compound & system & method & remark & result \\
\hline
reaction cyclo[CCCHCHCH]* → CHCHCHCC* on Ni/Si-terminated NiSi(111) precovered with 13.0 Si per nm² & A = 1.16 nm² & r2SCAN+rVV10//rev-vdW-DF2 & not checked against measurements & reaction energy with each species adsorbed separately 1.14 eV \\
OSG (SiCOH) with one methyl group per Si atom (modeled as Si22C22O33H66) & reaction Si-O + HCl → Si-Cl + H-O of one molecule with one Si-O bond, at one 1.64 Å bond picked for a low transition state, with the attacked Si bonded to O at 1.62, O at 1.64, O at 1.65 and C at 1.84 Å, and the leaving O to 2 Si at an angle of 127° to the bond & rev-vdW-DF2 on r2SCAN+rVV10 geometries & the same calculation in r2SCAN+rVV10 missed its lab check on reaction energies; the glass is a bond-switching model & ΔrE relative to the infinitely separated molecule and glass, negative if exoergic 0.04 eV \\
hydroxylated monoclinic HfO2(001), with 7.6 bridging OH per nm² & reaction O-H* + (O)2Hf(NEtMe)2* → (O)3Hf(NEtMe)* + HNEtMe (later ligand exchange; following O-H* + Hf(NEtMe)4 → O-Hf(NEtMe)3* + HNEtMe and then O-H* + O-Hf(NEtMe)3* → (O)2Hf(NEtMe)2* + HNEtMe; the grafted Hf is bonded to three O of the surface), 1.06 nm² cell & ωB97M-V//r2SCAN+rVV10 & not checked against measurements & best-site reaction energy, products separated 0.87 eV \\
decomposition of adsorbed CCHCHCCCO to adsorbed CCHCHCC and adsorbed CO on the Ir(211) surface & - & rev-vdW-DF2 & not checked against measurements & reaction energy with each species adsorbed separately -1.39 eV \\
clean Ru(0001) & reaction Ti(NMe2)4 → Ti(NMe2)3* + NMe2* (Ti(NMe2)4 = tetrakis(dimethylamido)titanium), supercell area of 1.01 nm² & RPBE//r2SCAN+rVV10 & not checked against measurements & ΔE, separated reactants → adsorbed products 0.91 eV \\
the reaction CH3C* → CH2C* + H* on Mo(111) & - & r2SCAN+rVV10//rev-vdW-DF2 & not checked against measurements & reaction energy with each species adsorbed separately -0.34 eV \\
reaction CN* → C* + N* on Mo/Si-terminated tetragonal MoSi2(110) & - & optB88-vdW//rev-vdW-DF2 & not checked against measurements & reaction energy with each species adsorbed separately -1.38 eV \\
Hf2Si2O5N2 with an amorphous structure & reaction Si-O + HF → Si-F + H-O of one molecule with one Si-O bond, at one 1.64 Å bond picked for a low transition state and for a low product, with the attacked Si bonded to 3 O and 1 N, and the leaving O to 1 Si and 2 Hf at angles of 90° and 138° to the bond & rev-vdW-DF2 on r2SCAN+rVV10 geometries & the same calculation in r2SCAN+rVV10 missed its lab check on reaction energies; a learned potential made the glass; other bonds change too; the search is unsure in glasses with a metal; the attacked bond doesn't fully break & ΔrE relative to the infinitely separated molecule and glass, negative if exoergic -0.86 eV \\
the reaction Ti(NH3)F* → Ti(NH3)* + F* on N/Ti-terminated TiN(100) & - & RPBE//rev-vdW-DF2 & this method puts whole depositions too far uphill & reaction energy with each species adsorbed separately 1.02 eV \\
the reaction Hf(N(CH3)2)4(NH)* → Hf(N(CH3)2)4* + NH* on Hf/N-terminated HfN(100) & - & RPBE//rev-vdW-DF2 & this method puts whole depositions too far uphill; the program warned about an electronic state & reaction energy with each species adsorbed separately 1.50 eV \\
a-SiO2 slab with 4.1 surface OH per nm² & reaction OH* + OctPO3H2 → C8H18O3P* + H2O (OctPO3H2 = octylphosphonic acid), supercell area of 2.90 nm² & r2SCAN+rVV10 & not checked against measurements; one patch of a glass that a learned potential made; the slab has a lower form & ΔE, separated reactants → adsorbed products -1.50 eV; reaction energy to the fully separated products, referenced to the separated reactants -1.22 eV; desorption energy E_des of the gas-phase product 0.29 eV \\
the reaction Mo((CH3)3CN)2(N(CH3)2)(NH2)* → Mo((CH3)3CN)2(N(CH3)2)(NH)* + H* on Mo/N-terminated β-Mo2N(001) & - & optB88-vdW//rev-vdW-DF2 & this method puts whole depositions too far uphill; the program warned about an electronic state & reaction energy with each species adsorbed separately 0.32 eV \\
silicon (110) passivated with hydrogen except at the sites involved & reaction SiH2CH3* + H* → SiH2* + CH4(g) (elimination from an adsorbed fragment; the group's CH3 leaves with the other site's H) at two bonded surface atoms (Si-SiH2CH3 and Si-H), simulation cell of area 1.25 nm² & HSE06-D3(BJ)//r2SCAN+rVV10 & not checked against measurements & reaction energy (to the separated products, at the best site found) 1.49 eV \\
H2_ad → 2 H_ad on Rh(111) with a preadsorbed H layer of 7.9 atoms nm⁻² & A = 1.01 nm² & optB88-vdW//rev-vdW-DF2 & not checked against measurements & reaction energy with each species adsorbed separately -0.48 eV \\
β-Si3N4(0001) with 6.0 NH2 and 6.0 NH per nm² & reaction N-SiH2Cl* + N2H4 → N-SiH2(NHNH2)* + HCl (co-reactant's ligand exchange; following N-H* + SiH2Cl2 → N-SiH2Cl* + HCl; the grafted Si is bonded to one NH of the surface), 1.50 nm² cell & r2SCAN+rVV10 & not checked against measurements; other bonds change too & reaction energy with both reactants and products at infinite separation 0.47 eV; ΔE_rxn from the separated reactants to the adsorbed products, prior to desorption -0.60 eV; desorption energy E_des (gaseous product) 1.07 eV \\
F atom transfer from adsorbed SiF2N(CH3)2 to the Si-terminated C54-TiSi2(111) surface, leaving SiFN(CH3)2* & - & r2SCAN+rVV10//rev-vdW-DF2 & not checked against measurements & reaction energy with each species adsorbed separately 0.94 eV \\
the reaction SiI2CH3* → CH3* + SiI2* on Si-terminated ZrSi2(021) (axes c < a < b) & - & optB88-vdW//rev-vdW-DF2 & not checked against measurements & reaction energy with each species adsorbed separately -0.23 eV \\
a-Ta2O5 slab with 4.7 surface OH per nm² & reaction [C4H9S]* + Ru(tmm)(CO)3 → [C4H9S]Ru(tmm)(CO)2* + CO (Ru(tmm)(CO)3 = tricarbonyl(trimethylenemethane)ruthenium) at a full inhibitor layer of butanethiol (bound by BuSH + OH* → C4H9S* + H2O; 3.1 per nm²), less one molecule per cell,, supercell area of 1.27 nm² & ωB97M-V//r2SCAN+rVV10 & not checked against measurements; one patch of a glass that a learned potential made; the slab has a lower form & ΔE, separated reactants → adsorbed products 0.40 eV; reaction energy to the fully separated products, referenced to the separated reactants 0.56 eV \\
elementary step CHCHCCH* + * → CHCHCC* + H* on Cu(111) & - & optB88-vdW//rev-vdW-DF2 & not checked against measurements & reaction energy with each species adsorbed separately 0.35 eV \\
surface reaction AlF(ads) + H(ads) → Al(ads) + HF(ads) on Al-terminated Al3Ta(110) & - & rev-vdW-DF2 & this method puts whole depositions too far uphill & reaction energy with each species adsorbed separately 1.10 eV \\
*RhI2 → *RhI + *I on the Al/Rh-terminated RhAl(110) facet & - & rev-vdW-DF2 & this method puts whole depositions too far uphill & reaction energy with each species adsorbed separately 0.27 eV \\
fluorinated wurtzite ZnO(0001), with 5.6 bridging F per nm² & etch step *ZnF2 + HCl(g) → *ZnF2-Cl + H (on 1 F) (HCl splitting its H-Cl bond), in-plane cell area of 1.08 nm² & HSE06-D3(BJ)//r2SCAN+rVV10 & not checked against measurements; other bonds change too; the polar slab has an unscreened field; the product isn't quite the equation's & relative energy of the product (separated reactants = 0) -1.21 eV \\
reaction Al(MeCp)Cl* → Al(MeCp)* + Cl* on Al/Sc-terminated Al3Sc(111) & - & rev-vdW-DF2 & this method puts whole depositions too far uphill & reaction energy with each species adsorbed separately -0.15 eV \\
OH-terminated α-Al2O3(0001) with a bridging-OH coverage of 15.3 per nm² & reaction O-H* + (O)2Hf(NEtMe)2* → (O)3Hf(NEtMe)* + HNEtMe (later ligand exchange; following O-H* + Hf(NEtMe)4 → O-Hf(NEtMe)3* + HNEtMe and then O-H* + O-Hf(NEtMe)3* → (O)2Hf(NEtMe)2* + HNEtMe; the grafted Hf is bonded to two O and one OH of the surface), surface supercell of 1.37 nm² & ωB97M-V//r2SCAN+rVV10 & not checked against measurements & ΔE_rxn (separated products) 0.13 eV; surface reaction energy excluding product desorption -0.95 eV; desorption energy E_des (gaseous product) 1.08 eV \\